Calculated properties

| Crystal | Space group | Case | Method | Remark | Minimum stable charge state [e] |
|---|---|---|---|---|---|
| baddeleyite (zirconia) | - | Pt_Zr defect | HSE06 | - | -4 |
| ordered Hf0.5Zr0.5O2 | P2_1, monoclinic | B_Hf defect, alloy with an ordered atomic arrangement | r²SCAN with HSE06 band edges | a further charge may be stable; this method missed its lab check | -1 |
| o-hafnium oxide | Pca2_1, orthorhombic | Ir_Hf defect | DD-RSH-CAM | - | -3 |
| bromellite (beryllium oxide) | - | vanadium at the Be position | r²SCAN with HSE06 band edges | a charge may not be stable; this method missed its lab check | -3 |
| Pb2ZrTiO6 | R3m | Mo on Pb's site, on the 3a site with 9 O neighbours at a mean 2.77 Å | HSE06 | a lower state may be missing; the carriers may be the host's own; a charge may not be stable; a further charge may be stable | -4 |
| tetragonal rutile tin dioxide | - | Co_Sn defect | DD-RSH-CAM | a further charge may be stable; this method missed its lab check | -2 |
| beta-gallium oxide | C2/m, monoclinic | Ir_Ga defect, Wyckoff letter i, multiplicity 4, bonded to 6 O, mean bond length 2.00 Å | DD-RSH-CAM | - | 0.00 |
| ordered Ge0.25Si0.75 | P-4m2, tetragonal | Mg_Ge defect, alloy with an ordered atomic arrangement | HSE06 | a charge may not be stable; this method missed its lab check | -2 |
| bixbyite indium oxide | Ia-3, cubic | Na_In defect, 24d site, 6-fold O coordination, mean distance 2.19 Å | HSE06 | - | -2 |
| hexagonal La2O3 | P-3m1 | interstitial Ar | HSE06 | the carriers may be the host's own; a lower state may be missing; a further charge may be stable; this method missed its lab check | 0.00 |
| B-tantalum pentoxide | - | As_Ta defect | DD-RSH-CAM | - | -2 |
| Si2ON2 | Cmc21 | interstitial Mo | DD-RSH-CAM | a lower state may be missing; a further charge may be stable; the carriers may be the host's own; a charge may not be stable; this method missed its lab check | -4 |
| α-Al2O3 | R-3c | interstitial Mo | HSE06 | a lower state may be missing; this method missed its lab check | -2 |
| 2H-aluminum nitride | - | Si_i defect | DD-RSH-CAM | a lower state may be missing; this method missed its lab check | -2 |
| ordered In0.125Al0.875N | Cm, monoclinic | Ni_Al defect, alloy with ordered site occupancy, 2a crystallographic site with 4 adjacent nitrogen atoms, 1.91 Å away on average | HSE06 | a charge may not be stable; this method missed its lab check | -2 |
| diamond cubic silicon | Fd-3m, cubic | C_i defect | r²SCAN with HSE06 band edges | a charge may not be stable; a lower state may be missing | -1 |